First-principles data

Compound  System  Theory  Remark  Result
bare Mo(110)  reaction MoO2Cl2 → MoO2Cl* + Cl* at a full inhibitor layer of pivalic acid (bound by tBuCOOH → C5H9O* + O* + ½ H2; 2.6 per nm²), less one molecule per cell,, 1.54 nm² cell, gas at 10 Pa  transition-state theory on rev-vdW-DF2//r²SCAN+rVV10  not checked against measurements; an upper limit; with estimated vibrations  common logarithm of the net per-site reaction rate in s⁻¹ at 250 °C, competition from other reactions ignored 4.2; common logarithm of the net per-site reaction rate in s⁻¹ at 400 °C, competition from other reactions ignored 4.2; common logarithm of the net per-site reaction rate in s⁻¹ at 550 °C, competition from other reactions ignored 4.1
Sc-substituted wurtzite AlN (50% cation-site substitution)  unstressed, one Al$_{24}$Sc$_{24}$N$_{48}$ SQS, +P to −P along the lowest unconstrained path located, 48 f.u. switched  HSE06 on r²SCAN+rVV10 geometries  not checked against measurements; the saddle is unconfirmed  ferroelectric switching energy barrier 12.2 meV per formula unit
Co on Se's site in free-standing monolayer 2H-WSe2  -  HSE06  such sites, shapes and spins missed their lab check  shortest Co–W bond length, charge state -1 2.50 Å; Bader charge of Co for the defect in charge state -1 0.17 e
W_5 on NH-terminated TiN(111), NH filling every site of the next N layer  adsorption only, no surface reaction  PBEsol  the same calculation in r2SCAN+rVV10 missed its lab check; rests on an intact structure that is metastable against reacting with the surface; an idealized termination  energy of the heaped or upright form less the flat-lying form -5.08 eV
gas-phase reaction CoCp(cod) → Co(cod) + Cp  cod: 1,5-cyclooctadiene  PBE0-D3(BJ)  not checked against measurements  BDE_298 365.8 kJ mol⁻¹; entropy of reaction, ΔS$_{rxn}$ (T = 298 K, P = 1 bar) 211 J/(mol K)
SiO$_2$/Si$_{0.75}$Ge$_{0.25}$(001) system with the in-plane lattice parameter fixed to that of Si  O atom (bonded to 2 Si at 1.61 to 1.63 Å with an angle of 166°; 1.6 Å from the defect's centre; 0.4 Å into the amorphous SiO2 from the interface) at a Si dangling bond (backed by two Si and one O) (charge 0; spin moment 1 μB; 0.8 Å into the Si0.75Ge0.25 from the interface) in a stack  PBEsol ΔSCF on HSE06 geometries  atoms' shifts narrowly missed their lab check; one small model of the interface; the alloy is an ordered stand-in  O 1s core-level shift in the initial-state approximation, with respect to the same atom in the absence of the defect 0.20 eV; final-state contribution to the O 1s core-level shift relative to the same atom without the defect -0.23 eV
gas-phase reaction Ir(hfac)(cod) + H2 → IrH(cod) + Hhfac  cod: 1,5-cyclooctadiene, hfac: hexafluoroacetylacetonato  r²SCAN-D4//PBE0-D3(BJ)  not checked against measurements; the saddle lies below the separated products; oxidative addition wasn't searched  enthalpy of activation at 298 K (one step, relative to separated reactants) 88.2 kJ mol⁻¹
clean (0001) surface of cobalt  reaction Ru(EtCp)2 → C14H17Ru* + H* (by C-H scission; Ru(EtCp)2 = bis(ethylcyclopentadienyl)ruthenium) at a full inhibitor layer of 3-hexyne (bound by hexyne → C6H9* + ½ H2; 3.4 per nm²), less one molecule per cell,, 1.47 nm² periodic slab, gas held at 10 Pa  transition-state theory on optB88-vdW//r²SCAN+rVV10  not checked against measurements; with estimated vibrations  Arrhenius activation energy of the surface reaction starting from the adsorbed state at 250 °C 0.89 eV; log10 k$_{fwd}$ (k$_{fwd}$ in s⁻¹, adsorbed reactant) at 250 °C 4.6; log10(k_−1/s⁻¹) for the reverse step at 250 °C 8.2; log10 of the reactive sticking coefficient at 250 °C -5.2